Simulation summary

Compound	Symmetry	Case	Method	Result
Ti2RuGe2	#127	recoil-free γ-ray resonance absorption by ruthenium-99	r2SCAN meta-GGA	ruthenium isomer shift referenced to metallic ruthenium -0.40 mm/s; Mössbauer quadrupole coupling of ruthenium -0.16 mm/s; ruthenium electric field gradient (Vzz) -2.04 ×10²¹ V/m²; asymmetry parameter η of the Ru EFG tensor 0.00
Sc3CoRu2Sn3	#189	recoil-free γ-ray resonance absorption by ruthenium-99	r2SCAN meta-GGA	ruthenium isomer shift referenced to metallic ruthenium -0.27 mm/s; Mössbauer quadrupole coupling of ruthenium 0.56 mm/s; ruthenium electric field gradient (Vzz) 7.25 ×10²¹ V/m²; asymmetry parameter η of the Ru EFG tensor 0.00
Sc2RuGa3	#166	recoil-free γ-ray resonance absorption by ruthenium-99	r2SCAN meta-GGA	ruthenium isomer shift referenced to metallic ruthenium -0.40 mm/s; Mössbauer quadrupole coupling of ruthenium 0.29 mm/s; ruthenium electric field gradient (Vzz) 3.77 ×10²¹ V/m²; asymmetry parameter η of the Ru EFG tensor 0.00
ScRuRhAl	#47	recoil-free γ-ray resonance absorption by ruthenium-99	r2SCAN meta-GGA	ruthenium isomer shift referenced to metallic ruthenium -0.36 mm/s; Mössbauer quadrupole coupling of ruthenium 0.47 mm/s; ruthenium electric field gradient (Vzz) 6.02 ×10²¹ V/m²; asymmetry parameter η of the Ru EFG tensor 0.06
La4RuCu	#15	recoil-free γ-ray resonance absorption by ruthenium-99	r2SCAN meta-GGA	ruthenium isomer shift referenced to metallic ruthenium 0.10 mm/s; Mössbauer quadrupole coupling of ruthenium 0.97 mm/s; ruthenium electric field gradient (Vzz) 12.5 ×10²¹ V/m²; asymmetry parameter η of the Ru EFG tensor 0.22
Sr2RuH6	#225	recoil-free γ-ray resonance absorption by ruthenium-99	r2SCAN meta-GGA	ruthenium isomer shift referenced to metallic ruthenium -0.20 mm/s; Mössbauer quadrupole coupling of ruthenium 0.00 mm/s
GdURu2	#123	recoil-free γ-ray resonance absorption by ruthenium-99	r2SCAN meta-GGA	ruthenium isomer shift referenced to metallic ruthenium -0.03 mm/s; Mössbauer quadrupole coupling of ruthenium 0.07 mm/s; ruthenium electric field gradient (Vzz) 0.90 ×10²¹ V/m²; asymmetry parameter η of the Ru EFG tensor 0.00
CuRuTeO6	C2/c	99Ru Mössbauer spectrum	r2SCAN meta-GGA	ruthenium isomer shift referenced to metallic ruthenium -0.21 mm/s; Mössbauer quadrupole coupling of ruthenium 0.60 mm/s; ruthenium electric field gradient (Vzz) 7.70 ×10²¹ V/m²; asymmetry parameter η of the Ru EFG tensor 0.20